DFT results

Calculations on InB3Sb2As2 (Amm2) (-4.5% biaxial strain in the (001) plane) with HSE06 hybrid DFT (remark: without LO-TO splitting) yield a highest zone-center phonon frequency of 657 cm-1.

With DFT (PBEsol), we obtain for Ba2SrMn2O8 (barium strontium manganese oxide) (R-3m) a net magnetic moment of 0.3 μB/atom.

With DD-r²SCANH, we obtain for ordered Rb0.5K0.5Sr0.75Ca0.25Bi (Fmm2) a computed smallest direct gap of 1.843 eV.

With PET-OMAD-S (machine-learned potential), we obtain for ordered Cd0.2Hg0.8S (I-4) a lowest optical phonon at the zone centre (negative if imaginary) of 24.88 cm⁻¹.

Calculations on GaNaGeBrCl5 (P1) with DFT (PBEsol) yield a bulk modulus of 19 GPa.

Calculations on AlGa2BAs4 (I-42m) with r2SCAN meta-GGA (remark: without LO-TO splitting) yield a highest zone-center phonon frequency of 571 cm-1.

Calculations on Rb2AuBr (rubidium gold bromide) (Cmcm) with r²SCAN+SOC yield a mean electron effective mass of 0.63 m_e.

Calculations on beta-MoB (Cmcm) (+1% biaxial strain in the (010) plane) with PET-OMat-S (machine-learned potential) yield a lowest optical phonon at the zone centre (negative if imaginary) of 202.4 cm⁻¹.